Simulation summary

crystal	symmetry	method	lowest optical phonon at the zone centre (negative if imaginary) [cm⁻¹]
Ba2PtH4	I4/mmm	BEEF-vdW	56.79
Pd2Cu2Sn	I4mm	DFT (PBEsol)	86.84